Simulation summary

1. γ-tungsten trioxide, Zn_{W} (site 2 of 2), site fraction 1/8: DFT-PBEsol net spin moment of the cell 4 μB
2. Sb2SnSe5 (space group P1): rVV10 computed widest gap near the Fermi level 0.872 eV, computed gap between filled and empty levels 0.872 eV
3. InGa5P3As3 (space group Pmm2), P_{Ga}⁰ (next to 3 As and 1 P), 24-atom supercell, referenced to the pure elements: MACE-MPA-0 (machine-learned potential) formation energy 1.91 eV
4. Sr2FeAuO6 (space group R-3), (11-20)-oriented surface, film thickness 11.2 Å: HSEsol (remark: not the ground state) net magnetic moment 0.40 μB per atom
5. MnPt8 (space group I4/mmm), neutral C interstitial, 27-atom cell: MS-PBEl density of states within about 0.4 eV of the Fermi level 0.961 states/eV per atom, spin polarisation near the Fermi level 14.27 %, net spin moment of the cell 13.68 μB, largest spin moment on one atom 3.892 μB
6. PtSSe (space group P-3m1), 2D sheet, 2-layer slab: r2SCAN+D3(BJ) (remark: doubtful) ionization potential 6.23 eV
7. H2MnAsO5 (space group C2/c), v_{Mn}⁰, 36-site supercell: hybrid DFT (HSE06) (remark: not the ground state) computed widest gap near the Fermi level 1.365 eV, computed gap between filled and empty levels 1.365 eV, net spin moment of the cell 9 μB, largest spin moment on one atom 2.752 μB
8. Ir3RhIn4 (space group I4/mmm), (100)-oriented surface, film thickness 6.9 Å: DFT-PBEsol work function 4.83 eV
9. MgTl2SiTe4 (space group I-42m): hybrid DFT (HSE06) volume 32.3 Å³ per atom
10. La6SnGe (space group P4/mmm), v_{Ge}⁰, 32-site supercell: DFT (r2SCAN) mean outward shift of the defect site's first shell of neighbours 0.137 Å, largest shift of a host atom 0.238 Å
11. PtTe2 (space group Pa-3), neutral Te vacancy, 24-atom cell, Pt-rich: DFT (LDA) (remark: doubtful: it includes the strain energy of another functional's geometry) formation energy 1.66 eV
12. Y6TaNbO14 (space group C2/m), Nb_{i}⁰, 44-site supercell: DFT-PBEsol net spin moment of the cell 1 μB, largest spin moment on one atom 0.362 μB
13. BaMgAl3 (space group I-4m2), Li_{Mg}, site fraction 1/9: hybrid DFT (HSE06) (remark: doubtful: it includes the strain energy of another functional's geometry) substitution energy 0.19 eV
14. Ga3Al3P4As2 (space group Cm), Zn substituting for Ga (site 3 of 3), 1 in 9: rVV10 (remark: doubtful: it includes the strain energy of another functional's geometry) substitution energy 0.73 eV
15. Ca2CdI6 (space group P-31m), sheet, 4 layers: r2SCAN+rVV10 electron affinity 3.81 eV
16. ZrRhAs (space group F-43m): DFT-PBEsol shear modulus (Hill average) 63.55 GPa, Young's modulus (Hill average) 168.8 GPa, elastic constant C11 230.6 GPa, elastic constant C12 130.1 GPa, elastic constant C44 74.35 GPa, Poisson's ratio (Hill average) 0.328